Simulation summary

We ran Meep, on r2SCAN on TiNbRe2 in Fm-3m and found that its wire-grid extinction ratio at 365 nm is 51.1 dB and its wire-grid transmittance at 365 nm is 57 %.
When monoclinic SrOs$_{3}$RhB$_{4}$ in Pc (gap: HSE06, wavelength: 365, period: 100, width: 30, height: 150) is calculated with Meep, on r2SCAN, the wire-grid extinction ratio at 365 nm is 37.3 dB and the wire-grid transmittance at 365 nm is 63 %.
We ran Meep, on r2SCAN with the gap of HSE06 on ZrTiRu2Te2 in P-4m2 and found that its wire-grid extinction ratio at 365 nm is 51.9 dB and its wire-grid transmittance at 365 nm is 56 %.
We ran Meep, on r2SCAN with the gap of HSE06 on orthorhombic PbSc$_{2}$Te$_{3}$Se in Pnma and found that its wire-grid extinction ratio at 365 nm is 41.9 dB and its wire-grid transmittance at 365 nm is 62 %.
We ran Meep, on r2SCAN on cubic Dy$_{4}$PbSb$_{3}$ in Pm$\bar{3}$m and found that its wire-grid extinction ratio at 365 nm is 26.2 dB and its wire-grid transmittance at 365 nm is 66 %.
When rock-salt lead sulphide (gap: G0W0, wavelength: 365, period: 100, width: 30, height: 150) is calculated with Meep, on r2SCAN with the gap of G₀W₀@r2SCAN, the wire-grid extinction ratio at 365 nm is 52.4 dB and the wire-grid transmittance at 365 nm is 51 %.
When hexagonal W$_{2}$OsN in P6$_{3}$/mmc is calculated with Meep, on r2SCAN, the wire-grid extinction ratio at 365 nm is 52.2 dB and the wire-grid transmittance at 365 nm is 55 %.
We ran Meep, on r2SCAN+U with the gap of VASP's G₀W₀@r2SCAN on rhombohedral LiCuO$_{2}$ in R$\bar{3}$m (gap: G0W0, wavelength: 365, period: 100, width: 30, height: 150) and found that its wire-grid extinction ratio at 365 nm is 26.8 dB and its wire-grid transmittance at 365 nm is 66 %.
We ran Meep, on r2SCAN with the gap of HSE06 on Zr2RhIrGeTe in Pmm2 and found that its wire-grid extinction ratio at 365 nm is 52.2 dB and its wire-grid transmittance at 365 nm is 55 %.
We ran Meep, on r2SCAN+rVV10 on tetragonal Ta$_{3}$W$_{4}$GeSi$_{13}$ in I4mm (remark: a lower bound) and found that its wire-grid extinction ratio at 365 nm is 67.6 dB.
We ran Meep, on r2SCAN+rVV10 with the gap of HSE06 on orthorhombic RhAsSe in Pca2$_{1}$ and found that its wire-grid extinction ratio at 365 nm is 48.1 dB and its wire-grid transmittance at 365 nm is 59 %.
When orthorhombic ScWB$_{3}$ in Cmcm is calculated with Meep, on r2SCAN, the wire-grid extinction ratio at 365 nm is 28.9 dB and the wire-grid transmittance at 365 nm is 65 %.
We ran Meep, on r2SCAN on tetragonal Ru$_{3}$OsGa$_{4}$Al$_{4}$ in P4mm (remark: a lower bound) and found that its wire-grid extinction ratio at 365 nm is 67.6 dB.
We ran Meep, on r2SCAN on tetragonal Ta$_{2}$W$_{3}$Si$_{10}$ in I4/mmm and found that its wire-grid extinction ratio at 365 nm is 64.2 dB and its wire-grid transmittance at 365 nm is 57 %.
When cubic nickel disilicide (NiSi$_{2}$) in Fm$\bar{3}$m is calculated with Meep, on r2SCAN, the wire-grid extinction ratio at 365 nm is 37.4 dB and the wire-grid transmittance at 365 nm is 67 %.
When Re4CN in P-6m2 is calculated with Meep, on r2SCAN, the wire-grid extinction ratio at 365 nm is 55.2 dB and the wire-grid transmittance at 365 nm is 56 %.
When Sc2Au2SnSi in R3m is calculated with Meep, on r2SCAN with the gap of HSE06, the wire-grid extinction ratio at 365 nm is 37.3 dB and the wire-grid transmittance at 365 nm is 64 %.
We ran Meep, on r2SCAN on Hf2Rh3IrZn2 in Pn-3m and found that its wire-grid extinction ratio at 365 nm is 31.6 dB and its wire-grid transmittance at 365 nm is 65 %.
When hexagonal TiW$_{3}$P$_{4}$ in P$\bar{6}$m2 is calculated with Meep, on r2SCAN, the wire-grid extinction ratio at 365 nm is 34.0 dB and the wire-grid transmittance at 365 nm is 64 %.
We ran Meep, on r2SCAN with the gap of HSE06 on rhombohedral Lu$_{2}$In$_{2}$Te$_{3}$Se in R3m and found that its wire-grid extinction ratio at 365 nm is 48.9 dB and its wire-grid transmittance at 365 nm is 56 %.
We ran Meep, on r2SCAN on Re4Os2Ir in P21/m and found that its wire-grid extinction ratio at 365 nm is 46.4 dB.
We ran Meep, on r2SCAN+rVV10 with the gap of HSE06 on tetragonal LiCdAl$_{3}$Sb$_{4}$ in P$\bar{4}$2m and found that its wire-grid extinction ratio at 365 nm is 38.9 dB and its wire-grid transmittance at 365 nm is 49 %.
When MoAlGe in P3112 is calculated with Meep, on r2SCAN, the wire-grid extinction ratio at 365 nm is 52.7 dB and the wire-grid transmittance at 365 nm is 59 %.
When W3MoAl4B4 in Pmm2 is calculated with Meep, on r2SCAN (remark: a lower bound), the wire-grid extinction ratio at 365 nm is 67.6 dB.
We ran Meep, on r2SCAN on InSn3As in P-42m and found that its wire-grid extinction ratio at 365 nm is 47.3 dB and its wire-grid transmittance at 365 nm is 61 %.
When AlB2-type niobium diboride is calculated with Meep, on r2SCAN, the wire-grid extinction ratio at 365 nm is 16.6 dB and the wire-grid transmittance at 365 nm is 62 %.
We ran Meep, on r2SCAN+U with the gap of HSE06 on orthorhombic Ni$_{3}$O$_{4}$ in Cmmm and found that its wire-grid extinction ratio at 365 nm is 15.0 dB and its wire-grid transmittance at 365 nm is 75 %.
When hexagonal Ta$_{3}$NbN$_{4}$ in P$\bar{6}$m2 is calculated with Meep, on r2SCAN, the wire-grid extinction ratio at 365 nm is 42.5 dB and the wire-grid transmittance at 365 nm is 60 %.